compound; symmetry; lab value; theory; PBEsol orientation-averaged coefficient of linear thermal expansion α at 300 K in the full quasiharmonic approximation [ppm/°C]
ThAs; Fm-3m; -; PBEsol, fully quasi-harmonic; 7.0
Al (aluminum); -; linear thermal expansion coefficient = 23.6 10⁻⁶/K (wire); PBEsol, fully quasi-harmonic; 22.9
AlNbRu₂; #225; -; PBEsol, fully quasi-harmonic; 6.4
rocksalt tin antimonide; -; SnSb (phase not stated): linear thermal expansion coefficient = 15.8 10⁻⁶/K (298 K); PBEsol, fully quasi-harmonic; 18.8
RuCeC₂; #63; -; PBEsol, fully quasi-harmonic; 6.5